gas-phase reaction VOCl3 → VCl3 + O; PBE0-D3(BJ) (remark: not checked against measurements); bond strength as the dissociation enthalpy at T = 298 K 504.4 kJ/mol; reaction entropy at 298 K and 1 bar 161 J/(mol K)
gas-phase reaction Fe(chd)(CO)3 → Fe(CO)3 + chd, chd: 1,3-cyclohexadiene; ωB97M(2)//PBE0-D3(BJ) (remark: not checked against measurements; far from the other functionals); bond strength as the dissociation enthalpy at T = 298 K 417.3 kJ/mol
gas-phase reaction Cr(iPr-amd)3 → Cr(iPr-amd)2 + iPr-amd, iPr-amd: N,N'-diisopropylacetamidinato; ωB97M(2)//PBE0-D3(BJ) (remark: not checked against measurements); bond strength as the dissociation enthalpy at T = 298 K 318.7 kJ/mol
gas-phase reaction InMe(OMe)2 → InMe(OMe) + OMe; PBE0-D3(BJ) (remark: not checked against measurements); bond strength as the dissociation enthalpy at T = 298 K 279.0 kJ/mol; reaction entropy at 298 K and 1 bar 167 J/(mol K)